DFT results

According to PBEsol on HSE06 geometries, the Mn_Ga-Sn_Ga associate in GaN (charge 0, spin 5/2, about C1 symmetry, nucleus: Ga with 4 N at 1.90 to 1.96 Å, 3.14 Å from the atom with the most spin) (remark: the isotropic part lacks core polarization) has an A_iso(⁶⁹Ga) of 11.0 MHz and a Ga-69 dipolar hyperfine constant A_dip (A∥ = A_iso + 2A_dip) of 0.62 MHz.
At the r2SCAN on HSE06 geometries level, K on Ga's site in beta-Ga2O3 (space group C2/m) (charge +1, spin 3/2, on the Ga site with 4 O at a mean 1.84 Å, about C1 symmetry, nucleus: Ga with 6 O at 1.93 to 2.09 Å, 1.98 Å from the atom with the most spin) (remark: a lower, rearranged state exists; the isotropic part lacks core polarization; in a test radical the isotropic part was over 25% off the all-electron value) shows an A_iso(⁶⁹Ga) of -30.1 MHz and a Ga-69 dipolar hyperfine constant A_dip (A∥ = A_iso + 2A_dip) of 0.13 MHz.